Computed values

With r2SCAN+rVV10, we obtain for the CH4/amorphous InGaZnO4 adsorption system with a bare substrate (adsorbed without dissociation, 0.86/nm²) (remark: one small patch, and a learned potential made the glass) a shortest C-Zn bond length between adsorbate and surface of 2.63 Å and a largest-magnitude change in C-H bond length on adsorption (signed) of 0.011 Å.